formula  method  remark  segregation energy from the same defect in bulk CoSi2 (negative if bound) [eV]
diffusion of the Co vacancy along the Σ5 (310)[001] symmetric tilt grain boundary in fluorite CoSi2  GGA-PBEsol  not checked against measurements  -1.02